Compound, Space group, System, Method, Calculated minimum direct energy gap [eV]
TiSnO4, I-4m2, +1.5% biaxial strain in the (001) plane, DFT (LDA), 2.707